amorphous SiO2 surface with 4.1 OH nm⁻², etch step (*O)3SiF + HF(g) → (*O)2SiF2 + *OH (HF breaking the Si-O back bond), initial Si site coordination: 1 F at 1.59 Å + 3 O at 1.60/1.63/1.63 Å, A_cell = 1.45 nm² by RPBE//r2SCAN+rVV10 (remark: not checked against measurements; one patch of a glass that a learned potential made; one site of one small amorphous model; the reference surface relaxed to a lower form; the surface is metastable, as it has a lower form) → pre-reaction adsorption energy, negative for a bound state -0.37 eV, reaction energy referenced to the separated reactants -0.79 eV, reaction energy relative to the separated reactants, at the most favorable site found -1.30 eV
amorphous HfO2 with an unpassivated surface, ligand transfer O* + Hacac → O-H* + acac*, which hands acac to a top Hf atom (originally bonded to 5 O), 1.19 nm² supercell by HSE06-D3(BJ)//r2SCAN+rVV10 (remark: not checked against measurements; one patch of a glass that a learned potential made) → pre-reaction adsorption energy, negative for a bound state -1.93 eV, reaction energy referenced to the separated reactants -3.19 eV